First-principles data

With r²SCAN, we obtain for AuAlS2 in P2/c, no. 13 a cell volume per atom of 19 A^3/atom.